Calculated properties

r2SCAN+rVV10 gives Sc-doped wurtzite GaN with Sc on 50% of cation sites (single-domain (0001) epitaxial film, +2% biaxial strain, alloy modeled by one Ga$_{24}$Sc$_{24}$N$_{48}$ SQS) (remark: not checked against measurements) an elastic constant C11 of 258 GPa, an elastic constant C12 of 148 GPa, an elastic constant C13 of 126 GPa, an elastic constant C33 of 125 GPa and an elastic constant C44 of 98 GPa.
r2SCAN meta-GGA gives (Mg, Zr)-codoped w-Al$_{0.75}$Sc$_{0.25}$N with Mg on 4.17% and Zr on 4.17% of cation sites (zero stress, one Al$_{32}$Sc$_{12}$Zr$_2$Mg$_2$N$_{48}$ special quasirandom structure (SQS), single-domain) (remark: not checked against measurements) an elastic constant C11 of 311 GPa, an elastic constant C12 of 143 GPa, an elastic constant C13 of 128 GPa, an elastic constant C33 of 227 GPa and an elastic constant C44 of 100 GPa.
DFT (PBEsol) gives Sc-doped wurtzite AlN with Sc on 4.17% of cation sites (zero stress, one Al$_{46}$Sc$_2$N$_{48}$ special quasirandom structure (SQS), single-domain) an elastic constant C11 of 364 GPa, an elastic constant C12 of 137 GPa, an elastic constant C13 of 112 GPa, an elastic constant C33 of 329 GPa and an elastic constant C44 of 108 GPa.
DFT (PBEsol) gives polar orthorhombic (Pca21) Hf0.5Zr0.5O2 with Be on 3.12% of the cation sites and compensating vacancies on 1.56% of the O sites ((001) film at 0% biaxial strain, one quasi-random Zr16Hf15BeO63 cell, single domain, axis 1 the long one and 3 along the polarization as counted from fluorite) (remark: not checked against measurements) an elastic constant C11 of 352 GPa, an elastic constant C22 of 369 GPa, an elastic constant C33 of 359 GPa, an elastic constant C23 of 121 GPa, an elastic constant C13 of 107 GPa and an elastic constant C12 of 138 GPa.
r2SCAN+rVV10 predicts that polar orthorhombic (Pca21) Hf0.5Zr0.5O2 with Ce on 6.25% of the cation sites ((001) film at -3% biaxial strain, one quasi-random Hf15Zr15Ce2O64 cell, single domain, axis 1 the long one and 3 along the polarization as counted from fluorite) (remark: not checked against measurements) has an elastic constant C11 of 471 GPa, an elastic constant C22 of 399 GPa, an elastic constant C33 of 430 GPa, an elastic constant C23 of 165 GPa, an elastic constant C13 of 155 GPa and an elastic constant C12 of 221 GPa.
r2SCAN+rVV10 gives (Ca, Hf)-codoped w-AlN with Ca on 4.17% and Hf on 4.17% of cation sites (zero stress, one Al$_{44}$Ca$_2$Hf$_2$N$_{48}$ special quasirandom structure (SQS), single-domain) (remark: not checked against measurements) an elastic constant C11 of 366 GPa, an elastic constant C12 of 141 GPa, an elastic constant C13 of 116 GPa, an elastic constant C33 of 327 GPa and an elastic constant C44 of 111 GPa.
r2SCAN+rVV10 predicts that (Zn, Ge)-codoped w-GaN with Zn on 16.7% and Ge on 16.7% of cation sites (zero stress, one Ga$_{32}$Zn$_8$Ge$_8$N$_{48}$ special quasirandom structure (SQS), single-domain) (remark: not checked against measurements) has an elastic constant C11 of 343 GPa, an elastic constant C12 of 132 GPa, an elastic constant C13 of 97 GPa, an elastic constant C33 of 381 GPa and an elastic constant C44 of 90 GPa.
DFT-LDA gives wurtzite GaN with Y on 16.7% of the cation sites ((0001) film at -1% biaxial strain, one quasi-random Ga40Y8N48 cell, single domain) (remark: not checked against measurements) an elastic constant C11 of 299 GPa, an elastic constant C12 of 147 GPa, an elastic constant C13 of 124 GPa, an elastic constant C33 of 303 GPa and an elastic constant C44 of 71 GPa.
r2SCAN meta-GGA gives polar orthorhombic (Pca21) ZrO2 with Ba on 3.12% of the cation sites and compensating vacancies on 1.56% of the O sites ((111) film at +1% biaxial strain, one quasi-random Zr31BaO63 cell, single domain, axis 1 the long one and 3 along the polarization as counted from fluorite) (remark: not checked against measurements) an elastic constant C11 of 297 GPa, an elastic constant C22 of 343 GPa, an elastic constant C33 of 351 GPa, an elastic constant C23 of 111 GPa, an elastic constant C13 of 83 GPa and an elastic constant C12 of 106 GPa.
r2SCAN meta-GGA predicts that wurtzite ZnO with uncompensated vacancies on 2.08% of the O sites (stress-free, Zn48O47 cell, single domain) (remark: not checked against measurements) has an elastic constant C11 of 202 GPa, an elastic constant C12 of 121 GPa, an elastic constant C13 of 106 GPa, an elastic constant C33 of 214 GPa and an elastic constant C44 of 38 GPa.
DFT (PBEsol) gives La-doped wurtzite Al$_{0.67}$Sc$_{0.33}$N with La on 8.33% of cation sites (single-domain (0001) epitaxial film, +3% biaxial strain, alloy modeled by one Al$_{28}$Sc$_{16}$La$_4$N$_{48}$ SQS) (remark: not checked against measurements) an elastic constant C11 of 224 GPa, an elastic constant C12 of 123 GPa, an elastic constant C13 of 123 GPa, an elastic constant C33 of 147 GPa and an elastic constant C44 of 94 GPa.
r2SCAN meta-GGA gives polar o-Hf$_{0.5}$Zr$_{0.5}$O$_2$ with 12.5% of the cations replaced by Gd and 3.12% of the O sites left vacant as compensation (film orientation (111), biaxial strain -2%, alloy model: one Hf$_{14}$Zr$_{14}$Gd$_4$O$_{62}$ SQS, domain state: single, tensor axes: 1 = long axis, 3 = P direction from the fluorite reference) (remark: not checked against measurements) an elastic constant C11 of 363 GPa, an elastic constant C22 of 390 GPa, an elastic constant C33 of 393 GPa, an elastic constant C23 of 142 GPa, an elastic constant C13 of 132 GPa and an elastic constant C12 of 155 GPa.
DFT-LDA gives Y-doped wurtzite GaN with Y on 8.33% of cation sites (single-domain (0001) epitaxial film, +3% biaxial strain, alloy modeled by one Ga$_{44}$Y$_4$N$_{48}$ SQS) (remark: not checked against measurements) an elastic constant C11 of 281 GPa, an elastic constant C12 of 100 GPa, an elastic constant C13 of 96 GPa, an elastic constant C33 of 290 GPa and an elastic constant C44 of 92 GPa.
r2SCAN+rVV10 gives wurtzite AlN with Mg on 16.7% of the cation sites and Zr on 16.7% of the cation sites ((0001) film at +2% biaxial strain, one quasi-random Al32Mg8Zr8N48 cell, single domain) (remark: not checked against measurements) an elastic constant C11 of 287 GPa, an elastic constant C12 of 125 GPa, an elastic constant C13 of 119 GPa, an elastic constant C33 of 184 GPa and an elastic constant C44 of 110 GPa.
DFT (PBEsol) gives wurtzite-structure GaN with 12.5% cation-site occupancy by silicon and 4.17% charge-compensating metal-site vacancies (zero stress, one Ga$_{40}$Si$_6$N$_{48}$ special quasirandom structure (SQS), single-domain) (remark: not checked against measurements) an elastic constant C11 of 330 GPa, an elastic constant C12 of 120 GPa, an elastic constant C13 of 87 GPa, an elastic constant C33 of 361 GPa and an elastic constant C44 of 89 GPa.
r2SCAN meta-GGA gives ferroelectric orthorhombic (Pca2_1) Hf$_{0.5}$Zr$_{0.5}$O$_2$ with 1.56% uncompensated oxygen vacancies (per O site) (film orientation (111), biaxial strain -2%, alloy model: one Hf$_{16}$Zr$_{16}$O$_{63}$ SQS, domain state: single, tensor axes: 1 = long axis, 3 = P direction from the fluorite reference) (remark: not checked against measurements) an elastic constant C11 of 418 GPa, an elastic constant C22 of 410 GPa, an elastic constant C33 of 381 GPa, an elastic constant C23 of 136 GPa, an elastic constant C13 of 130 GPa and an elastic constant C12 of 173 GPa.
DFT (PBEsol) gives (Ca, Ta)-codoped w-GaN with Ca on 33.3% and Ta on 16.7% of cation sites (zero stress, one Ga$_{24}$Ca$_{16}$Ta$_8$N$_{48}$ special quasirandom structure (SQS), single-domain) (remark: not checked against measurements) an elastic constant C11 of 153 GPa, an elastic constant C12 of 82 GPa, an elastic constant C13 of 68 GPa, an elastic constant C33 of 97 GPa and an elastic constant C44 of 43 GPa.
r2SCAN meta-GGA predicts that polar orthorhombic (Pca21) ZrO2 with Sn on 12.5% of the cation sites (stress-free, one quasi-random Zr28Sn4O64 cell, single domain, axis 1 the long one and 3 along the polarization as counted from fluorite) (remark: not checked against measurements) has an elastic constant C11 of 225 GPa, an elastic constant C22 of 362 GPa, an elastic constant C33 of 351 GPa, an elastic constant C23 of 106 GPa, an elastic constant C13 of 39 GPa and an elastic constant C12 of 82 GPa.
DFT (PBEsol) predicts that oxygen-deficient wurtzite ZnO (6.25% of O sites vacant, no charge compensation) (variable-cell relaxation to zero stress, Zn$_{48}$O$_{45}$ supercell, single-domain state) (remark: not checked against measurements) has an elastic constant C11 of 190 GPa, an elastic constant C12 of 108 GPa, an elastic constant C13 of 92 GPa, an elastic constant C33 of 196 GPa and an elastic constant C44 of 37 GPa.
DFT (PBEsol) predicts that polar orthorhombic (Pca21) HfO2 ((001) film at -1% biaxial strain, single domain, axis 1 the long one and 3 along the polarization as counted from fluorite) (remark: not checked against measurements) has an elastic constant C11 of 433 GPa, an elastic constant C22 of 407 GPa, an elastic constant C33 of 407 GPa, an elastic constant C23 of 142 GPa, an elastic constant C13 of 134 GPa and an elastic constant C12 of 180 GPa.
DFT (PBEsol) gives polar orthorhombic (Pca21) ZrO2 with Ca on 3.12% of the cation sites and compensating vacancies on 1.56% of the O sites ((001) film at 0% biaxial strain, one quasi-random Zr31CaO63 cell, single domain, axis 1 the long one and 3 along the polarization as counted from fluorite) (remark: not checked against measurements) an elastic constant C11 of 351 GPa, an elastic constant C22 of 362 GPa, an elastic constant C33 of 359 GPa, an elastic constant C23 of 124 GPa, an elastic constant C13 of 113 GPa and an elastic constant C12 of 143 GPa.
r2SCAN+rVV10 predicts that La,P-codoped polar orthorhombic Hf$_{0.5}$Zr$_{0.5}$O$_2$ (Pca2₁) with 6.25% La and 6.25% P on the cation sites (cell and ions relaxed to zero stress, single Hf$_{14}$Zr$_{14}$La$_2$P$_2$O$_{64}$ SQS cell, single-domain state, 1 along the long axis, 3 along P measured from the fluorite phase) (remark: not checked against measurements; the polar phase is strongly distorted; a more distorted form of the stress-free polar phase is lower) has an elastic constant C11 of 239 GPa, an elastic constant C22 of 274 GPa, an elastic constant C33 of 347 GPa, an elastic constant C23 of 105 GPa, an elastic constant C13 of 83 GPa and an elastic constant C12 of 107 GPa.
r2SCAN meta-GGA gives polar orthorhombic (Pca21) HfO2 with La on 3.12% of the cation sites and Ta on 3.12% of the cation sites (stress-free, one quasi-random Hf30LaTaO64 cell, single domain, axis 1 the long one and 3 along the polarization as counted from fluorite) (remark: not checked against measurements) an elastic constant C11 of 359 GPa, an elastic constant C22 of 406 GPa, an elastic constant C33 of 394 GPa, an elastic constant C23 of 133 GPa, an elastic constant C13 of 104 GPa and an elastic constant C12 of 140 GPa.
DFT-LDA predicts that polar orthorhombic Hf$_{0.5}$Zr$_{0.5}$O$_2$ doped with 6.25% Al (cation-site basis) with both compensating (1.56%) and uncompensated (3.12%) vacancies on the O sites (cell and ions relaxed to zero stress, single Hf$_{15}$Zr$_{15}$Al$_2$O$_{61}$ SQS cell, single-domain state, 1 along the long axis, 3 along P measured from the fluorite phase) (remark: not checked against measurements) has an elastic constant C11 of 383 GPa, an elastic constant C22 of 386 GPa, an elastic constant C33 of 372 GPa, an elastic constant C23 of 135 GPa, an elastic constant C13 of 127 GPa and an elastic constant C12 of 157 GPa.
DFT-LDA gives polar o-HfO$_2$ with 6.25% of the cations replaced by Lu and 1.56% of the O sites left vacant as compensation (cell and ions relaxed to zero stress, single Hf$_{30}$Lu$_2$O$_{63}$ SQS cell, single-domain state, 1 along the long axis, 3 along P measured from the fluorite phase) (remark: not checked against measurements) an elastic constant C11 of 412 GPa, an elastic constant C22 of 403 GPa, an elastic constant C33 of 396 GPa, an elastic constant C23 of 138 GPa, an elastic constant C13 of 135 GPa and an elastic constant C12 of 169 GPa.
DFT-LDA gives wurtzite AlN with Zn on 8.33% of the cation sites and Si on 8.33% of the cation sites ((0001) film at -2% biaxial strain, one quasi-random Al40Zn4Si4N48 cell, single domain) (remark: not checked against measurements) an elastic constant C11 of 422 GPa, an elastic constant C12 of 172 GPa, an elastic constant C13 of 118 GPa, an elastic constant C33 of 428 GPa and an elastic constant C44 of 102 GPa.
DFT-LDA gives In-doped wurtzite AlN with In on 4.17% of cation sites (zero stress, one Al$_{46}$In$_2$N$_{48}$ special quasirandom structure (SQS), single-domain) (remark: not checked against measurements) an elastic constant C11 of 386 GPa, an elastic constant C12 of 142 GPa, an elastic constant C13 of 111 GPa, an elastic constant C33 of 367 GPa and an elastic constant C44 of 111 GPa.
DFT-LDA gives polar o-ZrO$_2$ co-doped with cation-site La (3.12%) and anion-site F (1.56%) (cell and ions relaxed to zero stress, single Zr$_{31}$LaO$_{63}$F SQS cell, single-domain state, 1 along the long axis, 3 along P measured from the fluorite phase) (remark: not checked against measurements) an elastic constant C11 of 386 GPa, an elastic constant C22 of 386 GPa, an elastic constant C33 of 363 GPa, an elastic constant C23 of 134 GPa, an elastic constant C13 of 126 GPa and an elastic constant C12 of 162 GPa.
r2SCAN meta-GGA predicts that (Mg, Ta)-codoped w-AlN with Mg on 33.3% and Ta on 16.7% of cation sites (zero stress, one Al$_{24}$Mg$_{16}$Ta$_8$N$_{48}$ special quasirandom structure (SQS), single-domain) (remark: not checked against measurements) has an elastic constant C11 of 282 GPa, an elastic constant C12 of 127 GPa, an elastic constant C13 of 109 GPa, an elastic constant C33 of 152 GPa and an elastic constant C44 of 94 GPa.
r2SCAN meta-GGA predicts that (Ga, Y)-codoped w-AlN with Ga on 4.17% and Y on 4.17% of cation sites (zero stress, one Al$_{44}$Ga$_2$Y$_2$N$_{48}$ special quasirandom structure (SQS), single-domain) (remark: not checked against measurements) has an elastic constant C11 of 376 GPa, an elastic constant C12 of 138 GPa, an elastic constant C13 of 110 GPa, an elastic constant C33 of 358 GPa and an elastic constant C44 of 113 GPa.
DFT (PBEsol) gives Al,W-codoped polar orthorhombic Hf$_{0.5}$Zr$_{0.5}$O$_2$ (Pca2₁) with 12.5% Al and 6.25% W on the cation sites (cell and ions relaxed to zero stress, single Hf$_{13}$Zr$_{13}$Al$_4$W$_2$O$_{64}$ SQS cell, single-domain state, 1 along the long axis, 3 along P measured from the fluorite phase) (remark: not checked against measurements) an elastic constant C11 of 226 GPa, an elastic constant C22 of 332 GPa, an elastic constant C33 of 342 GPa, an elastic constant C23 of 107 GPa, an elastic constant C13 of 57 GPa and an elastic constant C12 of 85 GPa.
r2SCAN meta-GGA predicts that wurtzite-structure Zn$_{0.67}$Mg$_{0.33}$O with 2.08% cation-site occupancy by tin and 2.08% charge-compensating metal-site vacancies (zero stress, one Zn$_{30}$Mg$_{16}$SnO$_{48}$ special quasirandom structure (SQS), single-domain) (remark: not checked against measurements; linear only in small strains) has an elastic constant C11 of 196 GPa, an elastic constant C12 of 115 GPa, an elastic constant C13 of 98 GPa, an elastic constant C33 of 138 GPa and an elastic constant C44 of 43 GPa.